Simulation summary

Compound & Symmetry & Theory & Remark & Highest phonon wavenumber at q = 0 (without LO–TO splitting) [cm^-1] \\
\hline
tetragonal SnMgK$_2$Te$_4$ & I$\bar{4}$2m & PET-OMAD-S (machine-learned potential) & without LO-TO splitting & 245 \\